First-principles data

CH2C(O)CHN(CH2)CH2O* dissociation into CH2NCHC(CH2)O* and HCHO* on Cu(111) by rev-vdW-DF2 -> length of the breaking N-C bond in the transition state 1.95 Å, abs(ν_imag) at the TS, rigid slab 157 cm⁻¹, net Bader charge of the adsorbate at the transition state -0.95 e, ΔZPE‡ (forward) -0.09 eV